At the DD-RSH-CAM level, a substitutional Ce impurity at the Zr site in ordered Hf₀.₅Zr₀.₅O₂ (Cmmm) shows a distance from the Ce atom to its nearest neighbour, O (charge +1) of 2.11 Å, a displacement of the Ce atom from the lattice site (charge +1) of 0.24 Å, a distance from the Ce atom to its nearest neighbour, O (charge 0) of 2.20 Å, a displacement of the Ce atom from the lattice site (charge 0) of 0.00 Å, a distance from the Ce atom to its nearest neighbour, O (charge -1) of 2.29 Å and a displacement of the Ce atom from the lattice site (charge -1) of 0.00 Å.